{"formula": "WMoO6", "sg": "R3m", "case": "+1% uniaxial strain along [0001]", "xc": "ωB97X", "theoretical smallest direct gap [eV]": 8.875, "energy relative to the unstrained cell [meV/atom]": 0.579, "uniaxial stress, positive in tension [GPa]": 1.470}